Calculated properties

At the HSE06 level, KCuIr2S4 (P-3m1) shows a magnetic moment of 0.00 μB/atom.
According to r²SCAN, Ba2SrCa2Si2N6 (C2/c) has a magnetic moment of 0.00 μB/atom.
According to r²SCAN, rhombohedral LiSbF6 (R-3, no. 148) has a magnetic moment of 0.00 μB/atom.
At the r²SCAN+rVV10 level, TeS (P3121) shows a magnetic moment of 0.00 μB/atom.
At the r²SCAN level, orthorhombic CaB (Cmcm, no. 63) shows a magnetic moment of 0.00 μB/atom.
At the r²SCAN level, tetragonal Zr4AgSe2 (I4/mmm, no. 139) (remark: the magnetic order is undecided) shows a magnetic moment of 0.05 μB/atom.
At the r²SCAN level, tetragonal NiRh3 (I4/mmm, no. 139) shows a magnetic moment of 0.44 μB/atom.
At the r²SCAN level, orthorhombic Co2Te3O12 (Cmm2, no. 35) shows a magnetic moment of 0.00 μB/atom.
According to r²SCAN, orthorhombic Ir6ZnGa5 (Immm, no. 71) has a magnetic moment of 0.00 μB/atom.
According to r²SCAN, orthorhombic TiCuSi (Pnma, no. 62) has a magnetic moment of 0.00 μB/atom.
At the r²SCAN level, rhombohedral Mg2BeB5 (R-3m, no. 166) shows a magnetic moment of 0.00 μB/atom.
According to r²SCAN+rVV10, monoclinic CsHf8N10 (P21/m, no. 11) has a magnetic moment of 0.00 μB/atom.
According to r²SCAN, triclinic ZnMo3S4 (P1, no. 1) has a magnetic moment of 0.00 μB/atom.
At the PBE0 level, monoclinic Sr2CaWO6 shows a magnetic moment of 0.00 μB/atom.
At the r²SCAN level, rhombohedral Hf2BN (R-3m, no. 166) shows a magnetic moment of 0.00 μB/atom.
At the r²SCAN+U level, MnCr3O6 (P21) (remark: the magnetic order is undecided) shows a magnetic moment of 0.10 μB/atom.